Simulation summary

Compound; Space group; Case; Method; Remark; Result
SnReS2Te2; Imm2, No. 44; -; LAK; -; atomic volume 30 Å3/atom
ordered HgS0.5Se0.5; P3m1, No. 156; -; DFT (LDA); without LO-TO splitting; highest-frequency Γ mode without LO–TO splitting 255 cm^-1
Mo6SnS8; R-3; -0.8% uniaxial strain along [0001]; GFN1-xTB (tight binding); -; "near-Fermi-level density of states (DOS, window half-width ≈ 0.4 eV) 0.603 states/eV per atom; strain energy 0.695 meV per atom; applied uniaxial stress (σ > 0 for tension) -1.417 GPa"
ordered Mg0.5Zn0.5SnO3; R3, No. 146; +3.6% biaxial strain in the (0001) plane; DFT-PBEsol; -; "cell length a 5.484 Å; lattice parameter c 13.70 Å; mass density 5.905 g/cc; average nearest-neighbour interatomic distance 2.074 Å; shortest center-to-vertex distance in the Mg coordination polyhedron 2.101 Å; longest center-to-vertex distance in the Mg coordination polyhedron 2.236 Å"